Crystal  Symmetry  System  Functional  Result
K2PbSSe  P21/m  -  PBEsol  theoretical minimum direct band gap 1.415 eV
Bi3InSe6  Cmc21  (110) surface, 8.9 Å film  PBEsol  theoretical minimum direct band gap 1.312 eV
K2TiBr4I2  C2/m  -  HSE06  theoretical minimum direct band gap 2.483 eV; harmonic average of the effective mass of holes over crystal directions 1.507 m0
Pb3CdS2Se2  R-3m  (11-20) facet, film thickness 4.2 Å  HISS+SOC  theoretical minimum direct band gap 2.604 eV
PbCd2SeTe2  Cm  -  PBEsol  theoretical minimum direct band gap 1.455 eV
K2NiF4-type dicalcium silicate  -  (100) facet, film thickness 8.9 Å  HSE06  theoretical minimum direct band gap 4.361 eV
Rb2AgBiCl6 (rubidium silver bismuth chloride)  I4/m  (100) facet, film thickness 14.6 Å  SG4  theoretical minimum direct band gap 2.382 eV
MgCdTe2  R3m  (11-20) surface, 11.4 Å film  HSE06  theoretical minimum direct band gap 2.574 eV